Simulation summary

Q: What does RPBE//rev-vdW-DF2 give for CH2CHCH2(ads) on CoSi(100), mixed Co–Si termination (1.17 nm² surface supercell) (remark: not checked against measurements)?
A: The mean formation energy per adsorbate at 6.8 per nm², against CH4(g) and H2(g) is 4.32 eV.

Q: What does LAK on r²SCAN geometries give for an O atom (neighbours Ga at 1.87 Å (which has 4 O), Zn at 2.00 Å (4 O), Zn at 2.13 Å (4 O), In at 2.22 Å (6 O); 2.42 Å from the defect) at interstitial H (charge -1; as H on metal; nearest metals Zn at 1.7 Å, Zn at 1.9 Å, In at 2.2 Å, Ga at 2.7 Å and Ga at 3.1 Å) in amorphous phase of InGaZnO4 (3 K/ps quench) (remark: such values missed their lab check; a learned potential made the glass; usually not the lowest form at this charge; includes a lasting rearrangement of the glass)?
A: The ¹⁷O NMR quadrupolar coupling parameter C_Q is -3.22 MHz and the quadrupole asymmetry parameter η is 0.84.

Task: estimate the CCSD(T)//ωB97X-D3(BJ) result for the gas-phase dissociative ionization e⁻ + SMe → H2CS⁺ + H + 2 e⁻ (parent molecule: methanethiyl radical) (remark: not checked against measurements).
Answer: thermochemical threshold at 0 K 11.50 eV

Q: What does transition-state theory with Eckart tunneling on CCSD(T)//ωB97X-D3(BJ) give for the abstraction reaction ZrCl4 + SiH3 → ZrCl3 + SiH3Cl in the gas phase (remark: not checked against measurements; its basis overbinds saddles with such heavy atoms, so the barrier is probably too low)?
A: The log10 of the bimolecular rate constant in cm³/(molecule·s) at 100 °C (high-pressure limit) is -16.3, the log10 of the bimolecular rate constant in cm³/(molecule·s) at 200 °C (high-pressure limit) is -15.5, the log10 of the bimolecular rate constant in cm³/(molecule·s) at 300 °C (high-pressure limit) is -14.9 and the log10 of the bimolecular rate constant in cm³/(molecule·s) at 400 °C (high-pressure limit) is -14.5.

Q: What does r²SCAN-D4//ωB97X-D3(BJ) give for the gas-phase dissociative ionization e⁻ + Cu(acac)(OH2) → Cu(acac)⁺ + H2O + 2 e⁻ (acac: acetylacetonato) (remark: not checked against measurements; the double hybrid and the other functionals disagree)?
A: The thermochemical threshold at 0 K is 8.04 eV.

Q: What does PBEsol + Boltzmann transport with electron-phonon scattering give for tin monophosphide (#107) (remark: the same calculation in r2SCAN missed its lab check)?
A: The electrical resistivity due to phonon scattering at 295 K, current along a is 5.50 μΩ cm, the c-axis phonon-limited resistivity at 295 K is 28.0 μΩ cm, the phonon-limited ρ (295 K, from direction-averaged σ) is 7.52 μΩ cm and the electron mean free path λ at 295 K, from the ρλ product and the phonon-limited resistivity is 15.8 nm.

Task: estimate the binary-encounter-Bethe (BEB) theory on Hartree-Fock orbitals with an ωB97M-V threshold result for gaseous Si2H5 (name: disilanyl radical) (remark: not checked against measurements).
Answer: total electron ionization cross section at 70 eV 8.77 Å², total electron ionization cross section at 100 eV 8.04 Å², total electron ionization cross section at 200 eV 5.84 Å², total electron ionization cross section at 500 eV 3.19 Å² and total electron ionization cross section at 1000 eV 1.88 Å²

Q: What does HSE06 give for iron in an interstitial position in hexagonal gallium nitride (charge +3, spin 5/2, about C3v symmetry, nucleus: Ga with 4 N at 1.93 to 2.05 Å, 3.99 Å from the atom with the most spin, mean of 3 alike) (remark: the isotropic part lacks core polarization)?
A: The smallest-magnitude principal value of the ⁶⁹Ga hyperfine tensor is 7.53 MHz, the ⁶⁹Ga A-tensor eigenvalue of intermediate magnitude is 7.54 MHz and the largest-magnitude principal value of the ⁶⁹Ga hyperfine tensor is 13.3 MHz.

Q: What does ωB97M-V//ωB97X-D3(BJ) give for the gas-phase dissociation CH2FBr⁻ (in loosely held pieces) → CHFBr + H⁻ (remark: not checked against measurements)?
A: The D(0 K) is 4.10 eV.

Task: estimate the PBEsol result for the fcc Ir(111) / D513 Ni2Al3(11-20) junction (stack given from the bottom upwards, 11:2 matched surface cells, coherency strain up to 2.6%, azimuthal misorientation 2° between successive crystals' close-packed rows) (remark: the same calculation in r2SCAN missed its lab check; an idealized interface).
Answer: work of adhesion between the lower Ir and the upper Ni2Al3 4.41 J m⁻²

Q: What does HSE06 on r²SCAN geometries (VASP) give for Sb vacancy at the (111) intrinsic stacking fault in aluminum antimonide (#216) (charge state +1) (remark: not checked against measurements; the reference site may not be converged; a lower structure may be missing; uncertain by about 0.005 eV from the potential step across the fault)?
A: The dopant segregation energy at the site closest to the fault plane, taken from the side of the polar fault with the lower dopant energy, negative values meaning segregation is favored is -0.086 eV and the dopant segregation energy at the most favorable site near the fault, taken from the side of the polar fault with the lower dopant energy, negative values meaning segregation is favored is -0.163 eV.

Task: estimate the r²SCAN + defect scattering theory result for Cu on Pt's site in PtSi (Pnma) (remark: not checked against measurements; the crystal distorts easily, so it may depend on the cell).
Answer: isotropic average of the dilute-limit defect resistivity per at.% 15.7 μΩ cm per at.%

Task: estimate the DD-RSH-CAM result for a gallium-on-germanium substitution in zinc-blende Ge0.5Si0.5 (#216) (remark: may be too deep; this method missed its lab check).
Answer: trap level E_t − E_v (0/−) 0.18 eV and trap depth E_c − E_t (0/−) 0.83 eV

Task: estimate the one-shot HSE06 on r²SCAN+rVV10 orbitals and geometries result for a freestanding Al2O3 thin film with (100) surfaces and 6 cation layers derived from the bulk θ structure (C2/m) (orientation referred to a 11.8 Å × 2.9 Å × 5.6 Å cell, 2×1 periodic cell, after adsorption of 5 H2O per 33 Å² on each face) (remark: not checked against measurements; some molecules are loosely bound and turn easily; sensitive to the arrangement of H; the k-mesh can miss a band edge).
Answer: electron affinity (E_vac − bulk E_C), higher-E_vac face -0.95 eV and electron affinity from the bulk CBM at the surface with the lower vacuum level -0.98 eV

Q: What does RPBE//r²SCAN+rVV10 give for the etch step *AlBr + *Br → AlBr2(g) (the Al is an adatom, and takes Br from the terrace) on NiAl(110) with 1.1 bromine atoms per square nanometre on the terrace (surface unit cell of 0.92 nm²) (remark: not checked against measurements)?
A: The ΔE to the adsorbed final state, prior to desorption is -0.32 eV.

Q: What does HSE06 on r²SCAN+rVV10 geometries give for layered hexagonal (held flat) Al0.75Sc0.25N with compensating vacancies on 4.17% of the cation sites and compensating vacancies on 4.17% of the N sites (zero stress, one Al34Sc12N46 special quasirandom structure (SQS)) (remark: this method missed its lab check)?
A: The calculated E_g (counting any defect levels) is 2.20 eV.